r2SCAN+rVV10 run on polar orthorhombic (Pca21) Hf0.5Zr0.5O2 with Zn on 6.25% of the cation sites and compensating vacancies on 3.12% of the O sites, stress-free, one quasi-random Hf15Zr15Zn2O62 cell finished: average Bader charge of Zn = 1.37 e, average Bader charge of Hf = 2.72 e, average Bader charge of Zr = 2.69 e, average Bader charge of O = -1.35 e
r2SCAN+rVV10 run on B1-phase ZnO with Cd occupying 25% of cation sites, unstressed, disorder represented by a single Zn36Cd12O48 quasirandom cell finished: average Bader charge of Zn = 1.32 e, average Bader charge of Cd = 1.26 e, average Bader charge of O = -1.31 e